hexagonal Pt3Ti5 (P6_3/mcm); r2SCAN; states at Fermi level with spin-orbit coupling: 0.61 per eV per atom; cohesive energy with spin-orbit coupling: 5.70 eV/atom
TlCuMnBr6 (P312); r²SCAN+U+rVV10; states at Fermi level with spin-orbit coupling: 0.28 per eV per atom
cubic In12PtSc4 (Im-3m); r2SCAN; states at Fermi level with spin-orbit coupling: 0.28 per eV per atom
cubic InNb6Pt (Pm-3); r2SCAN; states at Fermi level with spin-orbit coupling: 1.45 per eV per atom
NaAc2PtO6 (P21/c); r2SCAN; states at Fermi level with spin-orbit coupling: 0.38 per eV per atom
monoclinic Cl8K4Tl3 (C2/m); r²SCAN+rVV10; states at Fermi level with spin-orbit coupling: 0.50 per eV per atom
V4CTe5 (C2/m); r²SCAN+rVV10; states at Fermi level with spin-orbit coupling: 0.42 per eV per atom
TaNb6Ir (Cmmm); r2SCAN; states at Fermi level with spin-orbit coupling: 0.79 per eV per atom; cohesive energy with spin-orbit coupling: 6.73 eV/atom
NiAs-type IrSb; r2SCAN; states at Fermi level with spin-orbit coupling: 0.47 per eV per atom
monoclinic GaLa8Sn2 (C2/m); r2SCAN; states at Fermi level with spin-orbit coupling: 1.00 per eV per atom
triclinic Ga4MgSn (P-1); r2SCAN; states at Fermi level with spin-orbit coupling: 0.31 per eV per atom
tetragonal CuPd6Sn2 (P4_2/mnm); r2SCAN; states at Fermi level with spin-orbit coupling: 0.39 per eV per atom
rhombohedral Sc3Te8Tl3Zr (R-3m); r²SCAN+rVV10; states at Fermi level with spin-orbit coupling: 0.03 per eV per atom
SrCu4Sb2 (R-3m); r2SCAN; states at Fermi level with spin-orbit coupling: 0.27 per eV per atom
tetragonal NSc2Sn2Y2 (I4/mmm); r2SCAN; states at Fermi level with spin-orbit coupling: 0.57 per eV per atom
orthorhombic HfNZnZr (Cmcm); r2SCAN; states at Fermi level with spin-orbit coupling: 0.42 per eV per atom; cohesive energy with spin-orbit coupling: 5.57 eV/atom
hexagonal AuC2Nb3 (P6_3/mmc); r2SCAN; states at Fermi level with spin-orbit coupling: 0.42 per eV per atom
monoclinic AuPtZn4 (C2/m); r2SCAN; states at Fermi level with spin-orbit coupling: 0.30 per eV per atom
IrIn4S (Imma); r2SCAN; states at Fermi level with spin-orbit coupling: 0.29 per eV per atom
CaIrGe2 (Immm); r2SCAN; states at Fermi level with spin-orbit coupling: 0.52 per eV per atom
cubic LaMn4Sb12 (Im-3); r2SCAN; states at Fermi level with spin-orbit coupling: 0.40 per eV per atom
orthorhombic Bi3Fe2La7 (Cmmm); r²SCAN+rVV10; states at Fermi level with spin-orbit coupling: 0.50 per eV per atom
Ti4IrAu (P4/mmm); r2SCAN; states at Fermi level with spin-orbit coupling: 0.47 per eV per atom
orthorhombic La4PdPt3 (Pmm2); r2SCAN; states at Fermi level with spin-orbit coupling: 0.71 per eV per atom